With r2SCAN, we obtain for SnAg$_2$Te$_2$Se (space group Cmc2$_1$) a net spin moment of 0.00 Bohr magnetons per atom.
With r2SCAN, we obtain for RuCa$_4$O$_6$ (space group R-3c) a net spin moment of 0.00 Bohr magnetons per atom.
Calculations on Ba6Sc2Al4O15 (space group P2/c) with r2SCAN yield a net spin moment of 0.00 Bohr magnetons per atom.
Calculations on Ni$_5$Se$_8$ (space group F-43m) with r²SCAN+rVV10 yield a net spin moment of 0.00 Bohr magnetons per atom.